DFT results

## CuAgIn in Pnma
r2SCAN results
formation energy from the elements: 0.02 eV atom⁻¹

## RbCeGaSe4 in P21/m
r²SCAN+rVV10 results
volume per atom: 28.8 Å^3/atom